DFT results

Crystal; Space group; System; Functional; CQ(⁶⁹Ga) [MHz]; Local spin population from Voronoi analysis [electrons]
wurtzite GaN; P63mc; B on Ga's site next to Mn on Ga's site, charge +2, spin 1, about Cs symmetry, nucleus: Ga with 4 N at 1.93 to 2.03 Å, 3.19 Å from the atom with the most spin, mean of 2 alike; r2SCAN on HSE06 geometries; 21.0; 0.009
monoclinic Ga2O3; -; point defect Mn_Ga, charge -1, spin 5/2, on the Ga site with 6 O at a mean 2.00 Å, about Cs symmetry, nucleus: Ga with 6 O at 1.89 to 2.10 Å, 3.05 Å from the atom with the most spin, mean of 2 alike; r2SCAN on HSE06 geometries; -6.63; 0.003